First-principles data

## 4H-carborundum, antisite carbon on the silicon sublattice adjacent to a vanadium atom occupying a silicon lattice site, 4H polytype, charge 0, spin 1/2, on the quasi-cubic site of Si and the quasi-cubic site of Si, about C1 symmetry, nucleus: C with 3 Si at 1.87 to 1.88 Å and 1 V at 1.99 Å, 1.99 Å from the atom with the most spin
DD-PBE0 on HSE06 geometries results
A_iso(¹³C): -17.3 MHz
anisotropic ¹³C HFC A_aniso (A∥ = A_iso + 2A_aniso): 0.91 MHz
local spin population from Voronoi analysis: -0.009 electrons

## reaction OH* → H* + O* on Si/Ti-terminated C54-TiSi2(131) (axes a < b < c)
rev-vdW-DF2 results
remark: not checked against measurements
reaction energy at infinite separation of the adsorbed species: -0.62 eV

## product complex for the gas-phase ligand-exchange reaction SiHCl3 + Ga(CH3)3 → SiHCl2CH3 + Ga(CH3)2Cl, singlet spin state
ωB97M-V//ωB97X-D3(BJ) results
remark: not checked against measurements
enthalpy relative to the separated reactants at 298 K: -101.1 kJ/mol

## N at the Σ19 (116)[1-10] STGB in bcc W, Γ = 1/0.62 atoms/nm²
PBEsol results
remark: only its sign in r2SCAN was checked against measurements
Rice-Wang change in cleavage work per impurity atom (negative when embrittling), impurity left in place on cleavage: -0.25 eV

## the reaction SiH3Cl* → SiH3* + Cl* on Si-terminated Mo3Si(110) precovered with 8.9 Cl per nm², 1.35 nm² cell
optB88-vdW//rev-vdW-DF2 results
remark: not checked against measurements; the layer rearranges into a higher form than its reference, and a lower one may exist
reaction energy at infinite separation of the adsorbed species: 1.96 eV

## a-In–Ga–Zn–O with cation ratio In:Ga:Zn = 3:2:1, In atom (bonded to 4 O; 3.92 Å from the defect) at an O vacancy (charge +2; the missing O was bonded to 1 In, 2 Ga and 1 Zn; nearest metals Zn at 2.4 Å, Ga at 2.5 Å, In at 2.8 Å, Ga at 2.9 Å and Ga at 3.5 Å)
LAK on r2SCAN geometries results
remark: such values missed their lab check, which had only other elements; a learned potential made the glass; the sign means little, as η is near 1
quadrupole coupling constant C_Q of ¹¹⁵In: 271 MHz

## diffusion of the Co vacancy along the coincidence interface of B20 CoSi(001) with Ru(0001), 5:15 surface cells in registry, relative rotation 11.6°, ruthenium strained by 2.5% and -1.4%
PBEsol results
remark: the same calculation in r2SCAN missed its lab check; an idealized interface; not relaxed in its magnetic state; the interface was relaxed in a higher electronic state
E_seg relative to the same defect in bulk CoSi (negative = bound): -0.69 eV

## non-crystalline In2O3, In atom (bonded to 5 O; 3.57 Å from the defect) at interstitial H (charge -1; as a hydroxyl; nearest metals In at 2.5 Å, In at 2.6 Å, In at 2.8 Å, In at 2.9 Å and In at 3.0 Å)
r2SCAN results
remark: not checked against measurements; a learned potential made the glass; it may ionize in a larger cell; metals trap two of the electrons, and in HSE06 such forms are almost never as stable as charge +1; includes a lasting rearrangement of the glass; without the cell's charged background, about 0.2 eV higher per unit of positive charge; with the core hole its sign may differ
initial-state ΔBE(In 1s) vs. the In mean in the defect-free film: 0.25 eV
In 1s binding energy shift without final-state effects, relative to the same atom in the absence of the defect: 0.07 eV

## (01-12) InF3 surface, ligand transfer F* + Ga(NMe2)3 → NMe2* + GaF(NMe2)2, which hands NMe2 to a top In atom (originally bonded to 6 F), 1.17 nm² supercell
HSE06-D3(BJ)//r2SCAN+rVV10 results
remark: not checked against measurements; a structure isn't fully relaxed; its electronic state is in doubt; the product has a lower form
energy of the separated products relative to the separated reactants: 1.19 eV
desorption energy of the volatile product: 3.33 eV

## gas-phase dissociation P(NEtMe)2(OH) → P(NEtMe)2 + OH
PBE0-D3(BJ)//ωB97X-D3(BJ) results
remark: not checked against measurements
D_0: 3.99 eV

## zinc-blende AlAs (space group F-43m), Te on As's site next to interstitial H, charge 0
r2SCAN results
remark: such values missed their lab check; one k-point can split like atoms by about 0.3 eV
initial-state EB(defective) − EB(pristine) for As 3d, averaged over 3 atoms 2.5 Å from the defect center: -0.13 eV
initial-state EB(defective) − EB(pristine) for As 3d, averaged over 3 atoms 4.7 Å from the defect center: -0.12 eV
initial-state As 3d core-level binding energy shift relative to the pristine crystal for an atom 4.8 Å from the defect center: 0.08 eV
initial-state As 3d core-level binding energy shift relative to the pristine crystal for an atom 6.1 Å from the defect center: -0.13 eV

## Ru(0001), with a full layer of H in fcc hollows, O atom (in C8H21HfO4; bonded to C and Hf; O-C 1.40 Å, O-Hf 1.91 Å) of reacted Hf(OEt)4 (turned into C8H21HfO4 (with H from the slab, on Ru)), coverage 0.63 per nm²
RPBE ΔSCF on r2SCAN+rVV10 geometries results
remark: its lab check passed, but had no case like this; other products may be lower
binding energy of the O 1s photoemission line (zero at the Fermi level, calibrated using one measured line): 530.79 eV

## Ga-Zn-O in the amorphous phase (Ga:Zn at. ratio 1:5), Zn atom (bonded to 4 O; 3.07 Å from the defect) at interstitial H (charge -1; as a hydroxyl; nearest metals Zn at 2.2 Å, Zn at 2.4 Å, Zn at 2.4 Å, Zn at 2.4 Å and Zn at 2.8 Å)
LAK on r2SCAN geometries results
remark: such values missed their lab check; a learned potential made the glass; it may ionize in a larger cell; metals trap two of the electrons, and in HSE06 such forms are almost never as stable as charge +1; includes a lasting rearrangement of the glass
nuclear quadrupole coupling constant C_Q of ⁶⁷Zn: 16.1 MHz

## amorphous SiO2 with 1.4 free OH per nm², ligand transfer O* + PF5 → O-PF4* + F*, which hands F to a top Si atom (originally bonded to 4 O), 1.45 nm² cell
transition-state theory on ωB97M-V//r2SCAN+rVV10 results
remark: not checked against measurements; one patch of a glass that a learned potential made; the site is in a strained three-membered ring; the surface is metastable, as it has a lower form
log10 of the rate in s⁻¹ at which a free site reacts over the barrier with the gas at 1 Torr, 150 °C: 1.4
log10 of the rate in s⁻¹ at which a free site reacts over the barrier with the gas at 1 Torr, 250 °C: 1.2
log10 of the rate in s⁻¹ at which a free site reacts over the barrier with the gas at 1 Torr, 350 °C: 1.1
log10 of the kinetic constant in s⁻¹ for the adsorbed molecule passing over the barrier at 150 °C: 7.2
log10 of the kinetic constant in s⁻¹ for the adsorbed molecule passing over the barrier at 250 °C: 8.1
log10 of the kinetic constant in s⁻¹ for the adsorbed molecule passing over the barrier at 350 °C: 8.7

## (100)-oriented Si0.5Ge0.5 with a 2×1 surface whose dimer atoms each carry one Cl, etch step (*Si)SiCl3 + *Ge-Cl → *Si-*Ge + SiCl4(g), where the two that stay were already bonded before the step (SiCl4 leaving, with a neighbour's Cl; once the site has reacted with 2 HCl), at the Si initially coordinated to three Cl (2.04, 2.04, 2.04 Å) and one Si (2.38 Å), cleavage of its 2.38 Å bond, 1.22 nm² surface cell
HSE06-D3(BJ)//r2SCAN+rVV10 results
remark: r2SCAN+rVV10 missed its lab check on barriers; includes the strain of a crowded layer; may include the relief of strain in an etched pit; one random arrangement of the alloy
reverse barrier from the adsorbed products: 0.78 eV

## InAl3As4 (space group P-43m), Sr on Al's site, an ordered alloy, in the growth that favours it most, with chemical potentials relative to the elements of -2.57 eV for Sr and -1.15 eV for Al
r2SCAN with HSE06 band edges + a polaron self-interaction correction results
remark: not converged with the cell's size; not checked against measurements
formation energy (charge 0, Fermi level at VBM): 2.61 eV

## diamond-cubic germanium, point defect Zn_i, at the measured lattice, charge +1, spin 1/2, about Td symmetry, nucleus: Ge with 4 Ge at 2.45 to 2.51 Å and 1 Zn at 2.87 Å, 2.87 Å from the atom with the most spin, mean of 6 alike
r2SCAN on HSE06 geometries results
remark: probably depends on the cell's size; the isotropic part lacks core polarization
⁷³Ge isotropic HF parameter a: -12.2 MHz
b(⁷³Ge) (hyperfine tensor with A∥ = a + 2b): -0.11 MHz

## perovskite (SrTiO3)_8 containing 2 Sr-site Ca and 2 Ti-site Hf, quasi-random site occupation (one cell), zero-stress geometry
HSE06 on r2SCAN+rVV10 geometries results
remark: not checked against measurements; the perovskite cell's tilts and polarity may come from its cation order
excess energy over a mechanical mixture of 0.75 perovskite SrTiO3 and 0.25 perovskite CaHfO3: 98.5 meV per formula unit

## dissociation of adsorbed CH3C(CH)O into adsorbed CH3CCH and O on the Co/Si-terminated CoSi2(110) surface
rev-vdW-DF2 results
d(C–O) at the transition state for the bond being cleaved: 1.74 angstrom
abs(ν_imag) at the TS, rigid slab: 363 cm⁻¹
transition-state net Bader charge of the adsorbate: -2.03 e
change in forward activation energy on including zero-point energy: -0.06 eV

## zinc-blende cadmium(II) telluride (space group #216), Cl_Te-Va_Cd, charge -1, C3v symmetry, atom: the defect's Cl, with 3 Cd as neighbours
r2SCAN results
highest local vibrational mode (LVM) frequency with only this atom allowed to move: 135 cm⁻¹
middle principal Einstein frequency of the atom with the rest of the lattice held fixed: 135 cm⁻¹
lowest principal Einstein frequency of the atom with the rest of the lattice held fixed: 93 cm⁻¹
Einstein frequency along the stiffest axis (all other atoms fixed, 64-site supercell, single k-point): 136 cm⁻¹

## surface reaction Ni(CH2CHCH2)2* + H* → Ni(CH2CHCH2)* + CH3CHCH2* on an Al/Ni-terminated NiAl(110) slab precovered with 10.7 H adatoms per nm², supercell area of 0.94 nm²
RPBE//rev-vdW-DF2 results
remark: the layer rearranges into a higher form than its reference, and a lower one may exist; the clean surface was searched harder than the layer
ΔΔE_TS (covered − clean, each vs. gas phase): 0.95 eV

## Ga-Zn-O in the amorphous phase (Ga:Zn at. ratio 5:1), O atom (bonded to 3 Ga; 2.71 Å from the defect) at an O vacancy with one H 2.4 Å away (charge -1; as H on metal; the missing O was bonded to 2 Ga and 1 Zn; the metals nearest to the vacant site are Ga at 1.5 Å, Zn at 1.7 Å, Ga at 2.1 Å, Ga at 2.6 Å and Ga at 2.9 Å)
r2SCAN results
remark: not checked against measurements; a learned potential made the glass; metals trap two of the electrons; without the cell's charged background, about 0.2 eV higher per unit of positive charge; with the core hole its sign may differ
initial-state ΔBE(O 1s) vs. the O mean in the defect-free film: 0.72 eV
O 1s binding energy shift without final-state effects, relative to the same atom in the absence of the defect: 0.41 eV

## AlH(CH3)2_ad on the Al3Sc(111) facet terminated by both Al and Sc and already bearing CH3 at a surface density of 8.6 nm⁻², supercell area of 1.16 nm²
rev-vdW-DF2 results
remark: a rough estimate, and no saddle; the path's top lies elsewhere
energy cost of forcing the molecule through the layer, with respect to the gas: 0.52 eV

## reaction HBr* → Br* + H* on Sc/Si-terminated ScSi(010) (axes c < a < b)
optB88-vdW//rev-vdW-DF2 results
remark: the same calculation in rev-vdW-DF2 missed its lab check; the saddle is mainly another motion than the bond's breaking
ETS − EIS, with the adsorbed reactant as initial state: 0.03 eV
transition-state energy relative to the gas-phase reactant: -0.47 eV